Computed values

r²SCAN+rVV10 gives the Ti2GaN(0001)/La2O2S(0001) interface (remark: this method failed a lab check: work of separation) a work of separation of 2.24 J/m².

r²SCAN+rVV10 with HSE06 band edges gives Rb3AuO(100) on a Rb2O(100) substrate, lattice match 2 a valence offset (film less substrate) of 0.107 eV and a conduction offset (film less substrate) of -1.67 eV.

r²SCAN+rVV10 gives the AlF3(0001)/PtS2(0001) interface a work of separation of 0.179 J/m², a shortest distance across of 2.94 Å and an interface dipole of 0.113 eV.

r2SCAN gives Cu2GaAlSe4 (I-4) a formation energy of -0.66 eV/atom.

r2SCAN predicts that Ru2Si/BP(110) has an interface energy of 1.52 J/m².

r²SCAN+rVV10 predicts that the Nb21S8(100)/WSi2(101) interface has a work of separation of 3.28 J/m², a shortest distance across of 2.48 Å and a contact potential of -1.25 eV.

r²SCAN+rVV10 with HSE06 band edges predicts that SiSe2(110) on an AgLaOS(001) substrate has a valence offset (film less substrate) of -1.75 eV and a conduction offset (film less substrate) of -1.49 eV.

r2SCAN gives TiSi/CdTe(110) an interface energy of 1.15 J/m².